- Ta4N5 in I4/m, interstitial H, under 1 bar of H2, if no compound forms: r2SCAN+rVV10 on rescaled r2SCAN geometries (remark: not checked against measurements) log₁₀ solubility of H (H/host atomic ratio) at 100 °C -21.2, log₁₀ solubility of H (H/host atomic ratio) at 400 °C -13.4, log₁₀ solubility of H (H/host atomic ratio) at 800 °C -9.8